First-principles data

ωB97M-V/SMD//B3LYP-D4 gives the Si(OH)₃-CF₃ cluster (modelling a low-k film, as deposited or after a plasma) undergoing Si-C bond cleavage by HF₂⁻ in water (explicit solvation by 3 further H2O, 1 mol dm⁻³ etchant, by an associative mechanism) (remark: this method missed its lab check) a gas-phase electronic contribution to ΔG‡ at 25 °C of 80.6 kJ mol⁻¹, an implicit solvation contribution to the free energy barrier at 25 °C of 5.0 kJ mol⁻¹, a zero-point energy contribution to the Gibbs free energy of activation at 25 °C of -11.9 kJ mol⁻¹, a thermal enthalpy component of the free energy barrier at 25 °C of 1.2 kJ mol⁻¹ and a −TΔS‡ at 25 °C of -7.9 kJ mol⁻¹.

ωB97M-V/SMD//B3LYP-D4 gives the aqueous oxidation of the Si-P bond of SiH2(OH)-PH2 (a cluster model of phosphorus-doped silicon) by H2O2 with HCl (3 extra explicit H2O, preassociated etchant at 1 mol/L, multistep oxidation) (remark: this method missed its lab check) a gas-phase electronic contribution to ΔG‡ at 25 °C of 56.4 kJ mol⁻¹, an implicit solvation contribution to the free energy barrier at 25 °C of -9.3 kJ mol⁻¹, a zero-point energy contribution to the Gibbs free energy of activation at 25 °C of 1.5 kJ mol⁻¹, a thermal enthalpy component of the free energy barrier at 25 °C of 0.2 kJ mol⁻¹ and a −TΔS‡ at 25 °C of 49.9 kJ mol⁻¹.

ωB97M-V/SMD//B3LYP-D4 gives the aqueous cleavage of the Si-Si bond of SiH₂-Si on an edge of a ten-atom silicon cage capped with H, as on a (100) face (a cluster model of silicon), by water (helped by H₃PO₄) (3 more waters included explicitly, 1 mol dm⁻³ etchant, proceeds directly with no adduct) (remark: this method missed its lab check) a gas-phase electronic contribution to ΔG‡ at 25 °C of 81.6 kJ mol⁻¹, an implicit solvation contribution to the free energy barrier at 25 °C of -7.7 kJ mol⁻¹, a zero-point energy contribution to the Gibbs free energy of activation at 25 °C of -3.4 kJ mol⁻¹, a thermal enthalpy component of the free energy barrier at 25 °C of 0.3 kJ mol⁻¹ and a −TΔS‡ at 25 °C of 57.5 kJ mol⁻¹.

ωB97M-V/SMD//B3LYP-D4 gives the aqueous cleavage of the Si-O bond of Si(OH)3-OB(OH)3⁻ (a cluster model of borosilicate glass) by F⁻ with NH4⁺ (3 further explicit waters, etchant at 1 mol/L, its parts already together, associative path) (remark: this method missed its lab check) a gas-phase electronic contribution to ΔG‡ at 25 °C of -82.9 kJ mol⁻¹, an implicit solvation contribution to the free energy barrier at 25 °C of 45.0 kJ mol⁻¹, a zero-point energy contribution to the Gibbs free energy of activation at 25 °C of 18.7 kJ mol⁻¹, a thermal enthalpy component of the free energy barrier at 25 °C of -6.2 kJ mol⁻¹ and a −TΔS‡ at 25 °C of 69.4 kJ mol⁻¹.

ωB97M-V/SMD//B3LYP-D4 gives the cleavage of the Si–Cl bond in Si(SiH₃)₃–Cl (a cluster model of halogen-etched silicon) by HF in aqueous solution (explicit solvation by 2 further H2O, 1 mol dm⁻³ etchant, by an associative mechanism) (remark: this method missed its lab check) a gas-phase electronic contribution to ΔG‡ at 25 °C of 77.9 kJ mol⁻¹, an implicit solvation contribution to the free energy barrier at 25 °C of -82.3 kJ mol⁻¹, a zero-point energy contribution to the Gibbs free energy of activation at 25 °C of 9.9 kJ mol⁻¹, a thermal enthalpy component of the free energy barrier at 25 °C of -1.9 kJ mol⁻¹ and a −TΔS‡ at 25 °C of 54.6 kJ mol⁻¹.

ωB97M-V/SMD//B3LYP-D4 predicts that cleavage of the Si–C bond in Si(CH₃)(OH)₂-CH₃, a molecular model of low-k organosilicate glass, by the OH⁻ ion in water (explicit solvation by 3 further H2O, 1 mol dm⁻³ etchant, by an associative mechanism) (remark: this method missed its lab check; B3LYP-D4 and ωB97M-V disagree, so the saddle may be misplaced) has a gas-phase electronic contribution to ΔG‡ at 25 °C of 93.9 kJ mol⁻¹, an implicit solvation contribution to the free energy barrier at 25 °C of 32.6 kJ mol⁻¹, a zero-point energy contribution to the Gibbs free energy of activation at 25 °C of -0.8 kJ mol⁻¹, a thermal enthalpy component of the free energy barrier at 25 °C of -4.5 kJ mol⁻¹ and a −TΔS‡ at 25 °C of 11.6 kJ mol⁻¹.

ωB97M-V/SMD//B3LYP-D4 gives the wet-etch step in which aqueous OH⁻ breaks the Zr-O bond of the ZrO₂ cluster model Zr(OH)₃-OZr(OH)₃ (hydrolysis in 1 M etchant with 6 extra explicit solvent waters) (remark: this method missed its lab check; the metal has fewer neighbors than in many solids, so may react far more easily than its film; the metal may hold too few waters; ωB97M-V's barriers on metals are below measured ones; forms with a further bridge, which can be much lower, were left out) a gas-phase electronic contribution to ΔG‡ at 25 °C of 72.1 kJ mol⁻¹, an implicit solvation contribution to the free energy barrier at 25 °C of -12.1 kJ mol⁻¹, a zero-point energy contribution to the Gibbs free energy of activation at 25 °C of -8.8 kJ mol⁻¹, a thermal enthalpy component of the free energy barrier at 25 °C of 0.9 kJ mol⁻¹ and a −TΔS‡ at 25 °C of -4.2 kJ mol⁻¹.

ωB97M-V/SMD//B3LYP-D4 gives the aqueous cleavage of the Ge-H bond of GeH(SiH3)(OH)-H (a cluster model of SiGe) by OH⁻ (3 further explicit waters, etchant at 1 mol/L, associative path) (remark: this method missed its lab check; rough, as its top isn't a saddle; ωB97M-V's barriers for Ge and SiGe are far above those from measured etch rates) a gas-phase electronic contribution to ΔG‡ at 25 °C of 5.6 kJ mol⁻¹.

ωB97M-V/SMD//B3LYP-D4 predicts that the cleavage of the Ti–O bond by HF in water for the Ti(OH)₃-OTi(OH)₃ cluster model of TiO₂ (2 extra explicit H2O, [etchant] = 1 M, incoming ligand coordinates to the metal first) (remark: this method missed its lab check; the metal has fewer neighbors than in many solids, so may react far more easily than its film; the metal may hold too few waters; ωB97M-V's barriers on metals are below measured ones; forms with a further bridge, which can be much lower, were left out) has a gas-phase electronic contribution to ΔG‡ at 25 °C of 107.1 kJ mol⁻¹, an implicit solvation contribution to the free energy barrier at 25 °C of -71.2 kJ mol⁻¹, a zero-point energy contribution to the Gibbs free energy of activation at 25 °C of 9.6 kJ mol⁻¹, a thermal enthalpy component of the free energy barrier at 25 °C of -6.1 kJ mol⁻¹ and a −TΔS‡ at 25 °C of 13.5 kJ mol⁻¹.

ωB97M-V/SMD//B3LYP-D4 gives the aqueous-phase F⁻ attack that cleaves the Si–N bond of the SiN_x model cluster SiF₃-N(SiH₃)₂ (explicit solvation by 2 further H2O, 1 mol dm⁻³ etchant, by an associative mechanism) (remark: this method missed its lab check; ωB97M-V's Si-N barriers are far below those from measured etch rates) a gas-phase electronic contribution to ΔG‡ at 25 °C of 112.9 kJ mol⁻¹, an implicit solvation contribution to the free energy barrier at 25 °C of -52.4 kJ mol⁻¹, a zero-point energy contribution to the Gibbs free energy of activation at 25 °C of -12.8 kJ mol⁻¹, a thermal enthalpy component of the free energy barrier at 25 °C of -8.0 kJ mol⁻¹ and a −TΔS‡ at 25 °C of 19.5 kJ mol⁻¹.

ωB97M-V/SMD//B3LYP-D4 gives the wet-etch step in which aqueous HF₂⁻ breaks the Si-O bond of the SiO₂ cluster model Si(OH)₂F-OSiH₃ (explicit solvation by 6 further H2O, 1 mol dm⁻³ etchant, by an associative mechanism) (remark: this method missed its lab check) a gas-phase electronic contribution to ΔG‡ at 25 °C of -42.1 kJ mol⁻¹, an implicit solvation contribution to the free energy barrier at 25 °C of 10.7 kJ mol⁻¹, a zero-point energy contribution to the Gibbs free energy of activation at 25 °C of 11.3 kJ mol⁻¹, a thermal enthalpy component of the free energy barrier at 25 °C of -2.4 kJ mol⁻¹ and a −TΔS‡ at 25 °C of 59.6 kJ mol⁻¹.

ωB97M-V/SMD//B3LYP-D4 predicts that the aqueous cleavage of the Si-O bond of Si(CF₃)(OH)₂-OSiH₃ (a cluster model of a low-k film or a silane's monolayer) by HF (explicit solvation by 3 further H2O, 1 mol dm⁻³ etchant, by an associative mechanism) (remark: this method missed its lab check) has a gas-phase electronic contribution to ΔG‡ at 25 °C of -10.0 kJ mol⁻¹, an implicit solvation contribution to the free energy barrier at 25 °C of -20.1 kJ mol⁻¹, a zero-point energy contribution to the Gibbs free energy of activation at 25 °C of 4.4 kJ mol⁻¹, a thermal enthalpy component of the free energy barrier at 25 °C of -1.7 kJ mol⁻¹ and a −TΔS‡ at 25 °C of 56.5 kJ mol⁻¹.

ωB97M-V/SMD//B3LYP-D4 gives acidic H₃O⁺-promoted hydrolysis of Ge(GeH₃)₂(OH)-GeH₃ in water breaking the Ge-Ge bond (cluster model of Ge) (3 more waters included explicitly, 1 mol dm⁻³ etchant, proceeds directly with no adduct) (remark: this method missed its lab check; probably too high, as the hydronium must stay beside the bond; ωB97M-V's barriers for Ge and SiGe are far above those from measured etch rates) a gas-phase electronic contribution to ΔG‡ at 25 °C of 149.1 kJ mol⁻¹, an implicit solvation contribution to the free energy barrier at 25 °C of -43.7 kJ mol⁻¹, a zero-point energy contribution to the Gibbs free energy of activation at 25 °C of 0.6 kJ mol⁻¹, a thermal enthalpy component of the free energy barrier at 25 °C of -2.7 kJ mol⁻¹ and a −TΔS‡ at 25 °C of 60.3 kJ mol⁻¹.

ωB97M-V/SMD//B3LYP-D4 gives the aqueous cleavage of the Sn-O bond of Sn(OH)F2-OSn(OH)3 (a cluster model of SnO2) by acid hydrolysis with H3O⁺ (3 further explicit waters, etchant at 1 mol/L, hydrolysis) (remark: this method missed its lab check; the metal has fewer neighbors than in many solids, so may react far more easily than its film; the metal may hold too few waters; ωB97M-V's barriers on metals are below measured ones; forms with a further bridge, which can be much lower, were left out) a gas-phase electronic contribution to ΔG‡ at 25 °C of 132.2 kJ mol⁻¹, an implicit solvation contribution to the free energy barrier at 25 °C of -73.5 kJ mol⁻¹, a zero-point energy contribution to the Gibbs free energy of activation at 25 °C of 1.4 kJ mol⁻¹, a thermal enthalpy component of the free energy barrier at 25 °C of -2.4 kJ mol⁻¹ and a −TΔS‡ at 25 °C of 4.7 kJ mol⁻¹.

ωB97M-V/SMD//B3LYP-D4 predicts that Si nitride Si-N bond cleavage by HF₂⁻ (Si(NH₂)₃-NH₂ cluster, aqueous phase) (explicit solvation by 4 further H2O, 1 mol dm⁻³ etchant, by an associative mechanism) (remark: this method missed its lab check; ωB97M-V's Si-N barriers are far below those from measured etch rates) has a gas-phase electronic contribution to ΔG‡ at 25 °C of -1.5 kJ mol⁻¹, an implicit solvation contribution to the free energy barrier at 25 °C of -41.7 kJ mol⁻¹, a zero-point energy contribution to the Gibbs free energy of activation at 25 °C of 21.9 kJ mol⁻¹, a thermal enthalpy component of the free energy barrier at 25 °C of -2.8 kJ mol⁻¹ and a −TΔS‡ at 25 °C of 55.6 kJ mol⁻¹.

ωB97M-V/SMD//B3LYP-D4 gives the aqueous oxidation of the Ge-Si bond of Ge(OH)2-Si on an edge of a ten-atom cage cut from silicon and capped with H, as on a (100) face, with Si elsewhere (a cluster model of SiGe) by peracetic acid (extra explicit H2O: 3, etchant: 1 mol/L, reaction type: multistep oxidation) (remark: this method missed its lab check; ωB97M-V's barriers for Ge and SiGe are far above those from measured etch rates) a gas-phase electronic contribution to ΔG‡ at 25 °C of 41.8 kJ mol⁻¹, an implicit solvation contribution to the free energy barrier at 25 °C of -5.8 kJ mol⁻¹, a zero-point energy contribution to the Gibbs free energy of activation at 25 °C of 0.0 kJ mol⁻¹, a thermal enthalpy component of the free energy barrier at 25 °C of 0.4 kJ mol⁻¹ and a −TΔS‡ at 25 °C of 55.6 kJ mol⁻¹.